DFT results

At the HSE06 ΔSCF on r2SCAN+rVV10 geometries level, a Mg atom (in C16H36MgN4; bonded to 2 N, and to 2 O of the surface) of reacted bis(N,N'-diisopropylacetamidinato)magnesium (turned into C16H36MgN4 (with H2 from the slab, on O)) on OH-terminated α-cristobalite SiO2(101) bearing 4.9 single Si–OH groups per square nanometer (adsorbed at an areal density of 0.61/nm²) (remark: not checked against measurements; other products may be lower) shows a core-level Mg 2p3/2 binding-energy shift (relative to Mg bonded to 4 N in gaseous Mg(iPr-amd)2) of 0.97 eV.
At the HSE06 ΔSCF on r2SCAN+rVV10 geometries level, a surface Mg atom (bonded to 5 O, and to Cl of the adsorbate; 0.1 Å above the adsorbate-free surface's top heavy atom; one of 3 alike) beside intact adsorbed BCl3 on clean (100) surface of MgO (adsorbed at an areal density of 0.71/nm²) (remark: its lab check passed, but had no case like this; a bond of the surface opens) shows a core-level Mg 2p3/2 binding-energy shift (relative to the substrate's own line) of 0.98 eV.
At the r2SCAN ΔSCF on r2SCAN+rVV10 geometries level, a Mg atom (bonded to 4 N) of gaseous bis(N,N'-diisopropylacetamidinato)magnesium (Mg(iPr-amd)2) (free gas-phase molecule) (remark: its lab check passed, but lacked some of these elements) shows a core-level Mg 2p3/2 binding-energy shift (relative to Mg bonded to 10 C in gaseous MgCp2) of -1.82 eV, an initial-state part of the Mg 2p3/2 shift (relative to Mg bonded to 10 C in gaseous MgCp2) of -1.82 eV and a final-state (screening) part of the Mg 2p3/2 shift (relative to Mg bonded to 10 C in gaseous MgCp2) of 0.00 eV.